{"compound": "K2SiO3", "space_group": "C2/c", "system": "on the lattice of K2CO3", "method": "mBJ", "calculated bandgap [eV]": 5.4}
{"compound": "Fe3Sn", "space_group": "Fm-3m", "lab value": "Fe3Sn (D0_19, P63/mmc): ordered moment = 2.27 μB (for Fe, 77 K)", "method": "rSCAN", "DOS near E_F (about ±0.2 eV) [states/eV per atom]": 0.930, "average Fermi velocity [10⁵ m/s]": 3.092, "spin polarisation near the Fermi level [%]": -65.04, "largest local spin magnetic moment μ_spin [Bohr magnetons]": 2.797}
{"compound": "Ga2Al2PAs3", "space_group": "P-4m2", "system": "-1% biaxial strain in the (001) plane", "method": "DFT-r2SCAN", "average volume per atom [A^3/atom]": 22}
{"compound": "Al4NSb3", "space_group": "Amm2", "method": "DFT (LDA)", "remark": "doubtful: the result may have an error that comes from the set-up or the analysis", "average distance from the Al site to its first coordination shell [Å]": 2.303}